DFT results

Task: estimate the DFT (PBEsol) result for VNbO4 (vanadium niobium oxide) (space group Pc) (under biaxial strain of +0.8% in the (001) plane).
Answer: magnetization M 0.33 Bohr magnetons per atom

Task: estimate the PBE+D3(BJ) result for S1 Se1 V1 (space group P3m1) (under biaxial strain of +1% in the (0001) plane).
Answer: magnetization M 0.27 Bohr magnetons per atom